First-principles data

Q: What does HSE give for a rhodium-on-silicon substitution in B20 CoSi (1 of 16 replaced)?
A: The theoretical HOMO-LUMO gap is 0.000 eV.

Q: What does GGA-PBEsol give for tetragonal AuCs2Br7 (space group I4/mmm)?
A: The volume per atom is 35.4 Å³/atom.

Task: estimate the HSE result for a thin (101)-oriented layer of Th2Ge (thickness ≈ 12 Å).
Answer: work function 2.94 eV

Task: estimate the HSE result for tetragonal Ni4La2MgSb3 (space group P-4m2).
Answer: density of states within about 0.4 eV of the Fermi energy 0.395 states/eV per atom

Q: What does MS-B86bl give for a neutral interstitial xenon atom in tetragonal Sn3GaCu4Sr2 (space group P-4m2) (30-atom simulation cell)?
A: The density of states within about 0.4 eV of the Fermi energy is 0.349 states/eV per atom.

Task: estimate the HSE result for a monoclinic Cu9ScCa2(100) slab (space group C2/m) (12.2 Å thick film) (remark: doubtful: it includes the strain energy of another functional's geometry).
Answer: specific surface energy 0.89 J m-2

Task: estimate the r²SCAN result for Zn substituting for Ni (next to 4 Ni and 8 Pt) in NiPt (space group C2/m) (1 in 16).
Answer: density of states within about 0.4 eV of the Fermi energy 0.958 states/eV per atom, DOS spin polarization near E_F -50.07 %, cell spin magnetic moment 17.14 μ_B and maximum atom-resolved spin moment 1.022 μ_B

Q: What does HSE give for an orthorhombic Hg2Cd2MgTe5(010) slab (space group Imm2) (4.6 Å thick film)?
A: The E_vac − E_CBM is 3.45 eV.

Q: What does r²SCAN give for Na substituting for Sr in SrFe2OSe2 (space group Pmmn) (1 in 4) (remark: not the ground state)?
A: The lattice constant a is 3.918 Å, the lattice parameter b is 9.578 Å, the lattice constant c is 6.654 Å, the ⟨d_NN⟩ (dopant site, 2-fold coordination) is 2.440 Å and the change in cell volume per atom is 0.284 %.

Q: What does GGA-PBEsol give for an arsenic-on-selenium substitution (site 2 of 3) in hexagonal SnAgLa3Se7 (space group P63) (1 of 14 replaced)?
A: The lattice constant a is 10.80 Å, the lattice constant c is 6.111 Å, the average distance from the dopant atom to the nearest neighboring atom is 2.631 Å and the change in cell volume per atom is -1.101 %.

Task: estimate the HSE result for a neutral vacant germanium site (site 2 of 2) in tetragonal ScGe2TaO8 (space group I-4) (24-atom simulation cell).
Answer: average nearest-neighbor outward relaxation at the defect site 0.147 Å and maximum host-atom displacement 0.163 Å

Task: estimate the r²SCAN result for a tantalum-on-zirconium substitution in trigonal PbZr2Ba3O9 (space group P-3m1) (1 of 6 replaced).
Answer: lattice constant a 5.990 Å, lattice constant c 7.346 Å, ⟨d_NN⟩ (dopant site, 6-fold coordination) 1.997 Å and change in cell volume per atom 0.626 %

Q: What does HSE give for cubic IrAsTe (space group P213)?
A: The threshold energy for strong absorption (10 per micrometer) is 2.460 eV, the reflectivity R(λ = 589 nm) is 39.51 %, the refractive index at 589 nm is 4.383, the extinction coefficient at 589 nm is 0.083, the refractive index at 193 nm is 2.074 and the extinction coefficient at 193 nm is 2.553.

Task: estimate the PET-OMat-S (machine-learned potential) result for ScPdCu4 (space group F-43m).
Answer: ν (Hill average) 0.349, longitudinal sound speed in the polycrystalline material 4.752 km/s, transverse wave speed c_T in a polycrystalline solid 2.286 km/s and Debye temperature Θ_D from the average sound velocity 319.1 K

Task: estimate the r²SCAN result for a neutral zirconium-on-calcium antisite in monoclinic ZrY2CaP4 (space group P2/m) (32-atom simulation cell).
Answer: density of states within about 0.4 eV of the Fermi energy 0.170 states/eV per atom

Task: estimate the vdW-DF-C09 result for a neutral vacant tantalum site in trigonal WTaS2Se2 (space group P3m1) (24-atom simulation cell).
Answer: density of states within about 0.4 eV of the Fermi energy 0.263 states/eV per atom

Task: estimate the HSE result for a tetragonal Ga2Zr2Hf(100) slab (space group P4/mbm) (3.6 Å thick film) (remark: doubtful: it includes the strain energy of another functional's geometry).
Answer: specific surface energy 2.28 J m-2

Q: What does r²SCAN give for a selenium-on-tellurium substitution in cubic V3Te (space group Pm-3n) (1 of 8 replaced)?
A: The substitutional energy is -0.27 eV.

Task: estimate the rVV10 result for a neutral vacant selenium site (site 5 of 8) in monoclinic SnGe7Se8 (space group Pm) (32-atom simulation cell).
Answer: theoretical maximum gap around the Fermi energy 0.418 eV and theoretical HOMO-LUMO gap 0.418 eV

Task: estimate the r²SCAN result for a cobalt-on-silver substitution in orthorhombic Cu2AgPS4 (space group Pmn21) (1 of 4 replaced).
Answer: substitutional energy 0.28 eV

Q: What does HSE give for a tetragonal Ni5HfSc4(110) slab (space group P4/mmm) (8.8 Å thick film) (remark: doubtful: it includes the strain energy of another functional's geometry)?
A: The specific surface energy is 1.35 J m-2.

Q: What does rev-vdW-DF2 give for the (100) surface of Pb2CdS3 (space group Imm2) (10.6 Å film)?
A: The E_vac − E_CBM is 4.39 eV.

Task: estimate the HISS+SOC result for a (100) film of Ta2WMo6 (about 12 Å thick (on the ordered crystal's own axes), with Ti for the outermost Mo).
Answer: density of states within about 0.2 eV of the Fermi energy 0.495 states/eV per atom

Q: What does SOGGA give for monoclinic V2Se3 (space group C2/m)?
A: The theoretical band gap is 0.00 eV.

Task: estimate the r²SCAN result for orthorhombic Au3PdBa4 (space group Pmm2).
Answer: lattice constant a 4.479 Å, lattice parameter b 4.858 Å, lattice constant c 12.11 Å, D_calc 7.858 g/cm³, mean nearest-neighbour distance 3.206 Å and mean Ba–neighbor distance (7 nearest neighbors) 3.405 Å

Q: What does r²SCAN give for a molybdenum-on-uranium substitution in tetragonal USbTe (space group P4/nmm) (1 of 8 replaced)?
A: The density of states within about 0.4 eV of the Fermi energy is 0.780 states/eV per atom, the DOS spin polarization near E_F is 74.35 %, the cell spin magnetic moment is 20.91 μ_B and the maximum atom-resolved spin moment is 2.614 μ_B.

Task: estimate the HISS result for a thin (010)-oriented layer of CoPtGe (ca. 9 Å thick, in the ordered crystal's own setting, outermost Co sites occupied by Ru).
Answer: theoretical band gap 0.00 eV

Task: estimate the HISS result for the (10-10) surface of K2UF6 (space group P-62m) (5.7 Å film).
Answer: theoretical band gap 5.29 eV

Q: What does GGA-PBEsol give for a zinc-on-gallium substitution (site 3 of 3) in orthorhombic Al2Ga5As7 (space group Imm2) (1 of 10 replaced)?
A: The substitutional energy is 0.77 eV.

Task: estimate the r²SCAN result for a rhombohedral SnInI3(0001) slab (space group R-3) (7.8 Å thick film).
Answer: VBM depth below vacuum 4.97 eV

Q: What does HSE give for a (001) film of CsAuTe (about 14 Å thick, with Na for the outermost Cs)?
A: The E_vac − E_CBM is 3.45 eV.

Task: estimate the r2SCAN+SOC result for a neutral Pd-on-Zn antisite in TiPdZnAl (space group F-43m) (32-atom cell).
Answer: density of states within about 0.4 eV of the Fermi energy 0.473 states/eV per atom